Calculated properties

| Compound | Symmetry | Case | Theory | Result |
|---|---|---|---|---|
| Ti5TaRu6 | Cmmm, #65 | - | SCAN | average DOS within approximately ±0.4 eV of the Fermi level 0.399 states/eV per atom |
| AgCu2GaS4 | Pmn21, #31 | -2% [001] uniaxial strain | r2SCAN-L | theoretical bandgap 0.00 eV |